CuSnO2 (P4mm), sheet, 1 layer by rev-vdW-DF2 -> WF 5.28 eV
trigonal Al1 Ga1 P1 Sb1 (P3m1, trigonal), neutral P vacancy defect, 36-atom cell, chemical potentials of the pure elements by PBEsol (remark: doubtful) -> formation energy 2.07 eV
TiTaO4 (P21/c) by PBE -> mean atomic volume 11.5 Å^3/atom
orthorhombic Fe2 H2 Ti1 Zr1 (Amm2, orthorhombic) by r2SCAN (remark: doubtful) -> magnetization M 0.37 μB/atom
trigonal Be5 Cd3 Hg3 S12 Zn1 (P31m, trigonal) by r2SCAN -> hole effective mass (harmonic mean over directions) 0.479 m_0, ΔE_mix vs. P3m1 CdHgZn2S4 and P3m1 CdHgBe2S4 -0.251 meV/atom
Na2GeO3 (Cm), Sb substituting for Ge, 1 in 6 by PBEsol -> M_tot per cell 0.999 μB, maximum local spin moment 0.176 μB
half-Heusler NiMnSb(110) surface (F-43m, cubic), 6.3 Å thick by PBEsol -> WF 4.31 eV
monoclinic Br1 C2 I1 Y2 (Cm, monoclinic), free-standing 2D crystal, 2 monolayers by PBE+D3(BJ) (remark: doubtful) -> WF 4.51 eV